Compound, System, Functional, Remark, Stable charge across the gap of amorphous In2O3 [e]
V_O defect in the interface region of a-HfO2 on a-In2O3, "0.5 Å from interface 2 in a-In2O3, coordinated by 1 Hf and 2 In", r2SCAN, one site in one model; shallow levels aren't counted; a nearby site is lower; a lower state of another sort isn't counted; a lower structure may be missing, 2